Simulation summary

Task: estimate the PBEsol result for Al2B4As5P in Cm, no. 8 (remark: doubtful: it relaxed to a cell whose proportions differ from the given one's by over 8%).
Answer: atomic volume 16.0 Å^3/atom

Task: estimate the PBEsol result for fluorite-type PtIn2.
Answer: highest Γ-point phonon frequency of the simulation cell 166.6 cm^-1